r2SCAN ΔSCF predicts that N on O's site next to a vacancy of O in alpha-Al2O3 (R-3c) (charge -1, atom: Al with 4 O at 1.86 to 2.02 Å and 1 N at 1.88 Å, 1.9 Å from the defect) (remark: such values missed their lab check, which had only other elements) has an Al 2p core-level shift relative to the perfect crystal of -1.30 eV, an initial-state Al 2p binding-energy shift with respect to the pristine crystal of -0.98 eV and a ΔE_B(Al 2p) due to final-state effects (vs. the pristine host) of -0.32 eV.
r2SCAN ΔSCF gives a complex of a N vacancy and a C dopant on a N site in aluminum nitride (charge +2, atom: Al with 2 N at 1.83 Å and 1 C at 1.85 Å, 1.8 Å from the defect) (remark: such values missed their lab check, which had only other elements) an Al 2p core-level shift relative to the perfect crystal of 0.66 eV, an initial-state Al 2p binding-energy shift with respect to the pristine crystal of 0.86 eV and a ΔE_B(Al 2p) due to final-state effects (vs. the pristine host) of -0.20 eV.